| crystal | space group | case | method | result |
|---|---|---|---|---|
| TmLi2In | Fm-3m | on the lattice of TmAu2In | PBE+U | density of states N(E) averaged over approximately E$_{F}$ ± 0.2 eV 2.334 states/eV per atom; average band velocity magnitude at E$_{F}$ 0.950 10⁵ m/s; spin polarisation near the Fermi level -83.97 %; highest spin moment of any atom 1.403 Bohr magnetons |
| GaInSSe | P$\bar{6}$m2 | - | PET-MAD-S 1.6+D3(BJ) (machine-learned potential) | ΔE$_{f}$ -0.70 eV atom⁻¹ |